Calculated properties

| Crystal | System | Method | Trap level Et − Ev (0/−1) [eV] |
|---|---|---|---|
| gallium nitride (GaN) | Al–Zn defect pair (Al_Ga–Zn_Ga) | DFT-r2SCAN | 0.18 |